Calculated properties

r2SCAN+rVV10, for the best-conducting or the mean polarisation gives InNbS₂ (indium niobium sulfide) in P-6m2 a lowest plasmon energy (best-conducting or mean polarization) of 19.69 eV.
r2SCAN+rVV10 gives Zr₃P₂Te₂ in R-3m an atomic volume of 23.4 A^3/atom.
r2SCAN predicts that LiSi₂P₃ in Cc has an averaged effective mass of the heavier carrier type (electron or hole) of 0.72 m_e.
HSE06 predicts that NaBeP (sodium beryllium phosphide) in P4/nmm has a calculated lowest direct bandgap of 2.29 eV, a volumetric mass density of 2.22 g/cm³ and a formation energy ΔE_cp relative to the most competing phases of 16 meV atom⁻¹.
r2SCAN+rVV10 predicts that LiAs₃O₄Cl₂ in P1 has a dn_avg/dP of 31.56 10⁻³ per GPa, a maximum stress-optic coefficient of 20.65 per TPa, a maximum acousto-optical figure of merit n⁶p²/(ρv³) for longitudinal sound waves of 53.6 10⁻¹⁵ s³/kg and a Brillouin figure (n⁷p²/ρv)_max of 1272.4 10⁻⁹ m² s/kg.
r2SCAN+rVV10 predicts that Mg₄SbS₂Br in I-42m has an atomic volume of 26.7 A^3/atom.
r2SCAN predicts that intermetallic LiCuZn₄ in P-3m1 has a volumetric mass density of 6.96 g/cm³, a formation energy ΔE_cp relative to the most competing phases of 43 meV atom⁻¹, a cohesive energy E_c of 2.00 eV per atom and a total density of states (TDOS) at E_F of 0.20 per eV per atom.
r2SCAN+rVV10 predicts that intermetallic Ca₃Zn₂Ga₂ in Immm (wavelength: 633, thickness: 10) has a smallest principal plasma frequency ħω_p of 1.88 eV, a reflectance R at λ = 633 nm of 69 %, a plasmonic quality factor −ε_1/ε_2 at 633 nm of 0.61, a CIE L* of 84, a CIELAB a* of 1 and a CIE b* of 5.
r2SCAN+D4 gives cubic mercury(II) fluoride a magnetization M of 0.00 μ_B/atom.
r2SCAN, of the electrons alone, at long wavelengths gives wurtzite MgSe in P63mc a birefringence δ of 0.024 and a RI of 2.058. As measured, MgSe (phase not stated) has a refractive index of 2.44 (at 589 nm).
r2SCAN with independent particles and r2SCAN's gap, at long wavelengths predicts that NaCa₂BiH₂ (sodium calcium bismuth hydride) in Cmcm has an independent-particle birefringence Δn in the long-wavelength limit of 0.157 and a long-wavelength refractive index (IPA) of 2.74.
r2SCAN+rVV10 predicts that KPdTlAs₂ (potassium palladium thallium arsenide) in Cmcm has an atomic volume of 26.9 A^3/atom.
PBEsol+DMFT at 600 K with a fixed double counting predicts that antiperovskite Fe₃PtN (double counting: fixed, kelvin: 600) has a spectral weight on magnetic ions normalised to the total at the poorer edge of the DMFT energy gap, assigned 0 if there is no gap or a broad band sets it of 0.0 %.
PBEsol predicts that LuNiGa4 in Cmcm (wavelength: 633, thickness: 10) has a volume-normalized absorption cross-section of a small spherical particle in water, averaged over λ = 400–700 nm of 10.8 μm² per μm³, a volume-normalized absorption cross-section of a small spherical particle in water, averaged over λ = 700–1350 nm of 3.6 μm² per μm³ and an imaginary part of the interband dielectric function averaged over 800–2500 nm of 46.8.
r2SCAN, from the Fermi surface predicts that Y3Pa2Ir3 in P63/mcm has an average plasma frequency ω_p of 2.01 eV.
r2SCAN predicts that Ba₃Ge₄Te in I4/mcm has a volumetric mass density of 5.09 g/cm³, a formation energy ΔE_cp relative to the most competing phases of 34 meV atom⁻¹ and a cohesive energy E_c of 3.96 eV per atom.